Formula	Space group	System	Method	Workfunction [eV]
RhIrP	Fm-3m	(111) surface	r2SCAN meta-GGA	4.67
Cu2MgSi2	I4/mmm	(103) surface	r2SCAN meta-GGA	4.58
Ni5AlP	P4/mmm	(112) surface, no spin	DFT-LDA	5.21
pentavanadium octasulfide	P63/mmc	(0001) surface	r2SCAN meta-GGA	4.19